DFT results

Q: What does r²SCAN+SOC give for WFe2ScN in P4/mmm?
A: The net spin moment is 0.00 μB/atom.

Q: What does r2SCAN give for NbW4Mo in C2/m (at 6 GPa)?
A: The density of states N(E) averaged over approximately E_F ± 0.2 eV is 0.372 states/eV per atom.

Task: estimate the LDA result for Te2P2S in R-3m.
Answer: elastic stiffness coefficient c13 20.63 GPa, elastic stiffness coefficient c33 48.47 GPa, elastic stiffness coefficient c44 17.96 GPa and VRH Poisson's ratio 0.229

Q: What does CAM-B3LYP give for ordered Hg0.25Mg0.75Te in Amm2 (+1% axial strain in the [001] direction)?
A: The computed bandgap is 4.27 eV.

Task: estimate the rVV10 result for SnPt3S8 in P-3m1.
Answer: V/N 20.2 Å3/atom

Q: What does HSE06 give for ordered Sn0.6Ge0.2Si0.2 in R3m?
A: The V/N is 29.3 Å3/atom.

Q: What does AM05 give for Ag3Al5 in Amm2?
A: The heat of formation is -0.04 eV per atom.

Task: estimate the r2SCAN result for TeN2 in Fd-3m (using the WN2 cell parameters) (remark: without LO-TO splitting).
Answer: highest-frequency Γ mode without LO–TO splitting 1189 cm⁻¹